DFT (PBE) gives LuSi(110) (Pnma, no. 62) a vacuum work function of 3.54 eV.

r²SCAN+rVV10 predicts that Hf2ReAu(111) (Fm-3m, no. 225) has a vacuum work function of 3.92 eV.

r2SCAN meta-GGA gives δ-Ni2Si(100) (nonmagnetic calculation) a vacuum work function of 4.83 eV. Experimentally, Ni2Si (Pnma) has a work function of 4.94 eV.

DFT (PBE) predicts that Ba2NiSn3(001) (Pmmn, no. 59) (nonmagnetic calculation) has a vacuum work function of 1.93 eV.

r2SCAN meta-GGA predicts that BaNi12Be6(11-23) (R-3m, no. 166) (nonmagnetic calculation) has a vacuum work function of 4.23 eV.

r2SCAN meta-GGA predicts that KAu3Sn3(120) (Pmmn, no. 59) has a vacuum work function of 3.87 eV.

r2SCAN meta-GGA predicts that the (101) surface of TiRhAs (Pnma) has a vacuum work function of 3.93 eV.

r2SCAN meta-GGA predicts that Sr2Pd2Cd(001) (Immm, no. 71) has a vacuum work function of 2.20 eV.